Computed values

compound; case; functional; remark; result
amorphous indium gallium oxide with an atomic In:Ga ratio of 3:1; "O atom (bonded to 2 In and 1 Ga; 2.55 Å from the defect) at interstitial H (charge -1; as a hydroxyl; nearest metals In at 2.6 Å, Ga at 2.8 Å, Ga at 2.8 Å, In at 2.9 Å and Ga at 3.0 Å)"; r2SCAN meta-GGA; "not checked against measurements; a learned potential made the glass; it may ionize in a larger cell; metals trap two of the electrons, and in HSE06 such forms are almost never as stable as charge +1; without the cell's charged background, about 0.2 eV higher per unit of positive charge; with the core hole its sign may differ"; "initial-state O 1s core-level binding energy shift relative to the O average in the defect-free film -0.29 eV; initial-state O 1s core-level binding energy shift relative to the same atom in the defect-free structure -0.20 eV"
amorphous multicomponent oxide with In, Ga and Zn cations in a mole ratio of 2:1:2; O atom (bonded to 2 In and 2 Zn at 1.95 to 2.51 Å), quenched sample no. 3, free of defects; r2SCAN meta-GGA; "such values missed their lab check; a learned potential made the glass"; "NQCC C_Q for ¹⁷O -3.80 MHz; EFG tensor asymmetry 0.58"
polar orthorhombic (Pca21) HfO2 with La on 6.25% of the cation sites and compensating vacancies on 1.56% of the O sites, with the dopants filling adjacent cation planes in turn, normal to the polar phase's c axis; stress-free, Hf30La2O63 cell, uniform polarization reversal through the tetragonal structure; DFT-LDA; "not checked against measurements; the tetragonal structure is distorted"; "polarization reversal barrier 67.9 meV per formula unit; relative energy of the reversed state (initial state = 0, dopants not redistributed) 43.2 meV per formula unit; switched charge density along c divided by two (P_s) 53.0 μC/cm2"
Hf(NMe2)4 adsorbed on fluorinated monoclinic ZrO2(-111), with 18.0 F per nm²; intact molecule, surface coverage 0.75 nm^-2; r²SCAN+rVV10; "the surface is metastable, as it has a lower form; a bond of the surface opens"; "E_def(surface) 1.99 eV; E(adsorbate in adsorbed geometry) − E(relaxed free adsorbate) 2.17 eV; ΔE_int of the deformed adsorbate and slab -6.68 eV; adsorption energy contribution from nonlocal vdW correlation -0.97 eV"
amorphous Al2SiO5; one triplet O2 molecule, at one cell's lowest site, centred 2.38 Å from the nearest atom of the undisturbed glass, closest contact O to Al 2.54 Å; r²SCAN+rVV10; "not checked against measurements; a learned potential made the glass; bonds of the glass change; the search can miss sites where the gas takes an electron or reacts; counted from a lower form of the glass"; "solution energy (relative to the free gas, negative if bound) 0.27 eV; zero-point vibrational energy (ZPVE) correction to the solution energy 0.05 eV"
Si-Si bond cleavage in SiH2(OH)-Si(SiH3)3 (a cluster model of silicon) by OH⁻ in aqueous solution; 1 M etchant, 3 more waters treated explicitly, associative channel; LC-ωPBE-D3(BJ)/SMD//B3LYP-D4; this method missed its lab check; "G(reactant complex) − G(separated reactants) at 25 °C -15.1 kJ mol⁻¹; G(TS1) − G(separated reactants) for Si–O formation at 25 °C 47.8 kJ mol⁻¹; Gibbs free energy of the first intermediate (adduct) relative to the separated reactants at 25 °C 14.0 kJ mol⁻¹; second-intermediate free energy referenced to the free reactants (bond broken, entering group bonded to the centre, 25 °C) -19.5 kJ mol⁻¹; Gibbs free energy change at 25 °C from the isolated reactants to the third transition state (transfer of hydrogen) -3.3 kJ mol⁻¹; Gibbs free energy of the product complex relative to the separated reactants at 25 °C -79.4 kJ mol⁻¹"
HfF4(100) with one added HfF4 unit; reaction Hf* + F* + SiBr4(g) → HfBr* + SiFBr3(g) at the added Hf atom (originally bonded to 6 F), in-plane supercell area: 1.52 nm2; ωB97M-V//r²SCAN+rVV10; not checked against measurements; reaction energy of the ligand uptake step -0.28 eV
transition state of the gas-phase protolysis Ir(acac)(cod) + N2H4 → Ir(NH2NH)(cod) + Hacac; "singlet path; Hacac: acetylacetone (enol), acac: acetylacetonate, cod: 1,5-cyclooctadiene"; ωB97X-D3(BJ); -; "magnitude of the imaginary wavenumber 130 cm^-1; d(Ir–H) of the additional bond between the reactants 2.16 Å; MBO(Ir–H) for the additional bond between reactants 1 and 2 0.19; net charge of the first reactant fragment from Hirshfeld population analysis 0.06 e"
amorphous multicomponent oxide with In, Ga and Zn cations in a mole ratio of 3:1:1; "In atom (neighbours O at 2.01, 2.04, 2.12, 2.23 and 2.31 Å; nearest metal In at 3.27 Å; 2.28 Å from the defect) at an O vacancy (charge +1; the missing O was bonded to 3 In; nearest metals In at 2.0 Å, In at 2.1 Å, In at 2.3 Å, In at 3.3 Å and Ga at 3.6 Å)"; r2SCAN meta-GGA; "not checked against measurements; a learned potential made the glass; it may ionize in a larger cell; this method's Ga and In couplings were 30 to 70% too small in two measured radicals; the isotropic part lacks core polarization; this form is never the stable one in HSE06"; "isotropic part of the ¹¹⁵In hyperfine tensor 168 MHz; principal ¹¹⁵In hyperfine coupling constant of least magnitude 164 MHz; intermediate-magnitude principal value of the ¹¹⁵In hyperfine tensor 165 MHz; ¹¹⁵In A-tensor principal value (largest by absolute value) 177 MHz"
gas-phase dissociative ionization e⁻ + Te(NMe2)(OH) → Te(NMe2) + OH⁺ + 2 e⁻; -; PBE0-D3(BJ)//ωB97X-D3(BJ); not checked against measurements; thermochemical reaction threshold ΔE(0 K) 15.56 eV
amorphous SiO2 with 4.1 OH per nm²; "reaction O-[C2H6ClSi]* + HfCl4 → O-HfCl3* + [C2H6ClSi]Cl at a full inhibitor layer of dichlorodimethylsilane (bound by SiMe2Cl2 + H* → SiC2H6Cl* + HCl; 2.8 per nm²), 1.45 nm² cell, gas at 10 Pa"; transition-state theory on rev-vdW-DF2//r²SCAN+rVV10; "not checked against measurements; one patch of a glass that a learned potential made; the slab has a lower form; with estimated vibrations"; log10 k_fwd (k_fwd in s⁻¹, adsorbed reactant) at 250 °C -5.6
hydroxylated α-Al2O3(0001), with 15.3 bridging OH per nm²; In atom (bonded to 3 Cl, and to 2 O of the surface) of intact adsorbed InCl3, coverage 0.73 per nm²; HSE06 ΔSCF on r²SCAN+rVV10 geometries; not checked against measurements; E_B(In 3d5/2) − E_B(In 3d5/2 of In bonded to 3 Cl in gas-phase InCl3) -3.96 eV
amorphous Ta2O5 with 4.7 OH/nm²; "MoO2Cl2 adsorbed on a full inhibitor layer of trimethoxy(propyl)silane (bound by Si(nPr)(OMe)3 + H* → SiC5H13O2* + CH4O; 1.6 per nm²), 1.27 nm² periodic slab model"; ωB97M-V//r²SCAN+rVV10; "not checked against measurements; one patch of a glass that a learned potential made; the slab has a lower form"; adsorption energy for molecular (undissociated) adsorption, negative if favorable -0.94 eV
twin boundary on (111) in MnP-type NiSi; -; DFT (PBEsol); "not checked against measurements; the cut leaves faces that lie above the crystal's plain ones"; W_sep (work of separation) 3.27 J m⁻²
anatase O2Ti; magnesium on the titanium site (Mg_Ti), charge -1, spin 1/2, about C2v symmetry, nucleus: O with 2 Ti at 2.07 Å and 1 Mg at 2.18 Å, with the most spin; HSE06 hybrid DFT; this charge is never the stable one; "isotropic ¹⁷O HFCC -49.0 MHz; ¹⁷O axial hyperfine parameter b with A∥ = a + 2b -131 MHz; electric quadrupole interaction constant eQV_zz/h of O-17 -14.8 MHz; asymmetry parameter of the electric-field-gradient (EFG) tensor 0.30; spin-up minus spin-down electron count in the atom's Voronoi cell 0.894 electrons; integrated s spin density inside the atomic PAW sphere 0.013 electrons"
Si(100)-(2×1), with one NH2 and one H on each dimer, and every NH2 on the same side of the row; recoil ejection of Si(NH2) from the surface, single trajectory, recoil energy 8.5 eV, whole Si(NH2) group kicked along the outward surface normal, 3 Si–Si bonds to the surface, group's Si atom 2.25 Å below the topmost atom, 1.18 nm² cell, 0 K; r²SCAN molecular dynamics; -; "potential energy change at 8.71 fs 0.98 eV; potential energy change at 17.71 fs 2.78 eV; potential energy change at 29.71 fs 4.76 eV; potential energy change at 44.71 fs 5.53 eV; potential energy change at 62.31 fs 5.59 eV; potential energy change at 82.21 fs 6.12 eV"